At the r2SCAN level, Zr₃Mn₂Cu [P4/mmm] (remark: metallic, and in good metals electrons carry most of the heat) shows a ratio of bulk to shear moduli (K/G) of 2.42, a longitudinal sound velocity vL of 4.62 km/s, a shear sound velocity of 2.38 km/s, an average sound velocity of 2.67 km/s, a Debye characteristic temperature of 300 K and a minimal lattice thermal conductivity (k_min) of 0.75 W/(m·K).
At the r2SCAN+U level, quadruple perovskite CeCu₃Mn₄O₁₂ shows a logarithmic derivative of the magnetic moment with respect to volume of 0.66 and a hydrostatic bulk modulus of 213 GPa.
At the r2SCAN level, TaV₅W₆ [Immm] shows an E_form of -0.06 eV per atom.
According to r2SCAN, Ti₅GaAl₄ [P4/mmm] has a mean atomic volume of 15.9 Å³ per atom.
At the r2SCAN+U+rVV10 level, C₆H₄CuN₂O₁₀ [C2/c] shows a net magnetic moment μ of 0.04 Bohr magnetons per atom.
At the r2SCAN+rVV10 level, C₁₂H₁₆N₃O₂ [C2/c] shows a net magnetic moment μ of 0.03 Bohr magnetons per atom.
According to r2SCAN, CsBi(SO₄)₂ [R3̄] has a mean atomic volume of 16.9 Å³ per atom.
According to r2SCAN, Zn2AlCr3Se8 [R-3m] has an abs(CQ) for Al of 0.704 MHz, a highest Al NQR frequency of 0.211 MHz, a main component Vzz of the EFG tensor at Cr of -0.72 ×10²¹ V/m², an asymmetry parameter η of the Cr EFG tensor of 0.86, an abs(CQ) for Cr of 2.61 MHz and a highest Cr NQR frequency of 1.46 MHz.
According to r2SCAN, Co₃Si [Pmmn] has an ε2 at 3 eV excluding the intraband (Drude) term of 11 and an ε2 at 5 eV excluding the intraband (Drude) term of 6.4.
At the r2SCAN level, Nb₂MoB₆ [P6/mmm] shows a 4d-projected local density of states at the Fermi level per eV per niobium atom of 0.60, a 4d-projected local density of states at the Fermi level per eV per molybdenum atom of 1.02 and a 2p-projected local density of states at the Fermi level per eV per boron atom of 0.10.
At the r2SCAN level, Mn4Fe2Ga3 [P-3m1] shows a 4p orbital population per Ga atom (occupied states) of 2.7 and an EF-referenced center of mass of the occupied Ga 4p partial DOS of -3.73 eV.
According to r2SCAN shifted to the HSE06 gap, α-PbO2-type zinc fluoride has a direct optical absorption onset E_onset at 1 μm⁻¹ of 7.18 eV, a calculated blueshift of the absorption onset from the bandgap of 0.90 eV, a direct optical absorption onset E_onset at 10 μm⁻¹ of 7.90 eV, a direct absorption coefficient at 589 nm of 0.00 per μm and an ideal solar cell efficiency η (thickness L = 0.5 μm, direct absorption) of 0.0 %.
According to r2SCAN, Sc₄PdZn₂Al [R3̄m] has an absorption cross section per particle volume (C_abs/V) for a small sphere immersed in water, 400 to 700 nm of 19 μm²/μm³ and an absorption cross section per particle volume (C_abs/V) for a small sphere immersed in water, 700 to 1350 nm of 7.5 μm²/μm³.
At the r2SCAN level, Nb₂Co₃Ga [P6₃/mmc] shows a mean Bader charge on niobium atoms of 0.85 e, a mean Bader charge on cobalt atoms of -0.42 e and a mean Bader charge on gallium atoms of -0.43 e.
At the r2SCAN level, Mg₂RhZn [Cmcm] shows a bare intraband plasma frequency ħω_p of 4.76 eV, a lowest of the three principal unscreened plasma energies of 3.52 eV, a lowest plasmon energy ħω_pl of 13.51 eV, a Q_LSP (−ε′/ε″) at 633 nm of 0.11, an αs (opaque sample) of 39 % and a luminous transmittance of a 10 nm thick film of 28 %.
According to r2SCAN+U, Tl₂FeP₂O₆ [C2/m] has a 3p orbital population per P atom (occupied states) of 1.5, a band center ε_3p − E_VBM of occupied P states of -6.40 eV, a 2p orbital population per O atom (occupied states) of 5.0 and a band center ε_2p − E_VBM of occupied O states of -4.07 eV.